DFT results

Formula  System  Method  Remark  Adsorbate-induced shift in the spin moment of the FM slab [μB per molecule]
bare Co(0001)  ordered monolayer of the thiol C11H22S (R-SH → RS* + ½ H2, R = undec-10-enyl), 5.44 molecules per nm², 2 per cell  r²SCAN+rVV10 on rev-vdW-DF2 geometries  not checked against measurements; uncertain by about 0.2 μB  0.0
bare Ni(111)  ordered monolayer of C6H6O (R-OH → RO* + ½ H2, R = phenyl), 3.21 molecules per nm², 1 per cell  rev-vdW-DF2  not checked against measurements; uncertain by about 0.2 μB  -0.5